With r2SCAN on r2SCAN+rVV10 geometries, we obtain for a polar o-phase (Pca21) Hf0.5Zr0.5O2 (001) film with 6 layers of metal ions and vacuum on both sides ([001] polar axis, layer-by-layer Hf/Zr ordering, O → 2 Cl exchange on both faces (1 per face per 26 Å²), faces assigned by as-cut polarity) (remark: not checked against measurements) a relative energy of the parent bulk polymorph, referenced to bulk monoclinic P21/c of 55.3 meV per cation.
With GGA-PBEsol, we obtain for Hf0.5Zr0.5O2:Be (Pca2₁, 3.12% cation-site substitution, 1.56% of O sites vacant for charge balance) (biaxially strained (0%) (111) film, one Zr16Hf15BeO63 special quasi-random supercell, monodomain state, direction 1 the long axis and direction 3 the polar axis, with P measured from fluorite) (remark: not checked against measurements) an elastic stiffness constant C11 of 350 GPa, an elastic stiffness constant C22 of 369 GPa, an elastic stiffness constant C33 of 358 GPa, an elastic stiffness constant C23 of 120 GPa, an elastic stiffness constant C13 of 106 GPa and an elastic stiffness constant C12 of 136 GPa.